Calculated properties

Ti$_{2}$CN (space group I4$_{1}$/amd, #141), vacancy-mediated migration of vanadium, ordered-alloy cell, substitutional defect at Ti as a complex with a Ti monovacancy by DFT (r2SCAN) => Bader charge of V (in the lowest state) 1.66 e, magnetic moment of V (in the lowest state) 0 μB, relaxation volume (in the lowest state) -3.9 Å³, shortest V-C distance (in the lowest state) 1.93 Å, shortest V-N distance (in the lowest state) 2.12 Å
Ti$_{2}$AlC (space group P6$_{3}$/mmc, #194), vacancy-mediated migration of vanadium, from substitutional V on the Al sublattice plus an Al vacancy, the most stable pair having V on an Ti site by DFT (r2SCAN) => Bader charge of V (in the lowest state) 0.96 e, magnetic moment of V (in the lowest state) 0.15 μB, relaxation volume (in the lowest state) -3.6 Å³, shortest V-C distance (in the lowest state) 2.04 Å
α-cristobalite SiO2(101) with 4.9 single silanols per nm², V atom (in Cl3HOV; bonded to O and 3 Cl, and to O of the surface) of the adsorbed product of the step O-H* + VOCl3 → O-VCl3(OH)*, coverage 0.61 per nm² by r²SCAN on r²SCAN+rVV10 geometries (remark: the product may have lower forms) => Bader charge of V (ground state) 2.13 e